At the DFT-LDA level, the (11-20) face of Co2PBr [P-6m2] (6.4 Å thick film) (remark: doubtful: it includes the strain energy of another functional's geometry) shows a specific surface energy of 1.3 J/m^2.
According to MACE-MPA-0 (machine-learned potential), the (110) face of RuNiCu3 [I4mm] (3.6 Å thick film) has a specific surface energy of 1.7 J/m^2.
At the MACE-MPA-0 (machine-learned potential) level, the (110) face of chalcopyrite zinc tin arsenide [I-42d] (4.1 Å thick film) shows a specific surface energy of 0.5 J/m^2.
According to GGA-PBE, the (11-20) surface of InGaNAs [P3m1] (7.4 Å film) has a specific surface energy of -0.2 J/m^2.
At the GGA-PBEsol level, the (11-20) surface of Cr2SbTe [P-6m2] (6.0 Å film) shows a specific surface energy of 1.0 J/m^2.
At the SevenNet-l3i5 (machine-learned potential) level, the (11-20) face of ordered Mg0.25Zn0.75O [R3m] (6.5 Å thick film) shows a specific surface energy of 1.0 J/m^2.
According to GGA-PBE, the (110) face of stishovite (silica) [P42/mnm] (5.9 Å thick film) (remark: doubtful: it includes the strain energy of another functional's geometry) has a specific surface energy of 0.8 J/m^2. In experiments on SiO2 (phase not stated), the mean surface energy is 0.287 J/m² (surface free energy in vacuo).
According to PET-MAD-S 1.6 (machine-learned potential), the (001) face of Cs2O (caesium oxide) [Pnnm] (6.3 Å thick film) has a specific surface energy of 0.3 J/m^2.
At the r²SCAN+SOC level, the (11-20) face of CoNiGeSi3 [R3m] (7.7 Å thick film) (remark: doubtful: it includes the strain energy of another functional's geometry) shows a specific surface energy of 1.5 J/m^2.
According to PBE+D3(BJ), the (010) face of AgCuS (silver copper sulfide) [Cmcm] (13.7 Å thick film) (remark: doubtful: it includes the strain energy of another functional's geometry) has a specific surface energy of 0.8 J/m^2.
At the PET-OMat-S (machine-learned potential) level, the (010) face of SrSnS2 [P21/c] (5.8 Å thick film) shows a specific surface energy of 0.2 J/m^2.
At the PET-OMat-S (machine-learned potential) level, the (110) face of CaB6 (calcium hexaboride) [Pm-3m] (8.8 Å thick film) shows a specific surface energy of 2.8 J/m^2.
According to GGA-PBE, the (101) face of Ta2Si (ditantalum silicide) [I4/mcm] (7.7 Å thick film) (remark: doubtful: it includes the strain energy of another functional's geometry) has a specific surface energy of 2.6 J/m^2.
At the r²SCAN+D3(BJ) level, the (110) face of chalcopyrite copper gallium diselenide (4.0 Å thick film) shows a specific surface energy of 0.5 J/m^2.
According to DFT-LDA, the (100) surface of In6Al [C2/m] (11.7 Å film) (remark: doubtful: it includes the strain energy of another functional's geometry) has a specific surface energy of 0.5 J/m^2.
At the GGA-PBEsol level, the (11-20) surface of Sc2Y [R-3m] (8.4 Å film) shows a specific surface energy of 1.3 J/m^2.